Calculated properties

Q: What does r2SCAN with HSE06 band edges give for the YIn/AlN (0001) interface (remark: this method failed its lab check)?
A: The Schottky barrier Φ_n is 3.06 eV and the Schottky barrier Φ_p is 2.55 eV.